First-principles data

## NbCu (10-10) surface [P6_3/mmc], film thickness 10.3 Å
PBE results
work function: 4.55 eV

## chromium monophosphide (11-20) surface [P6_3/mmc], film thickness 9.1 Å
PBE results
remark: doubtful
work function: 4.55 eV

## TiSi2-type titanium digermanide (001) surface, film thickness 6.5 Å
LDA results
work function: 4.34 eV

## AgCuAl3 (11-20) surface [P3m1], film thickness 4.2 Å
r²SCAN results
work function: 4.47 eV

## ScPdSb, (110) film, about 9 Å thick (on the ordered crystal's own axes), with Ga for the outermost Sb
PBE results
work function: 3.49 eV

## Li2Mg (100) surface [Cmcm], film thickness 12.2 Å
BLYP results
work function: 2.36 eV

## TaZrS4 [P2/m], nanosheet, N = 4 layers
PBE+D3(BJ) results
work function: 5.24 eV

## TaSnSe4 [P2/m], sheet, 2 layers
optB86b-vdW results
work function: 5.47 eV